| crystal | symmetry | theory | remark | energy relative to the composition-weighted average of Ta3Ni and V3Ni in their Pm-3n forms [meV per atom] |
|---|---|---|---|---|
| Ta-V-Ni compound TaV2Ni | Ama2 | TPSS | doubtful: it includes the strain energy of another functional's geometry | 31.57 |